Simulation summary

CoNi2Si3Ta3 in P3m1 / PBEsol / mean atomic volume 14.8 Å³ per atom